Computed values

| Compound | Space group | Method | Remark | Calculated band gap [eV] |
|---|---|---|---|---|
| CuAgHgGeS3Te | P1 | r²SCAN-L | doubtful: the gap is so narrow that the bands may be crossed or inverted | 0.07 |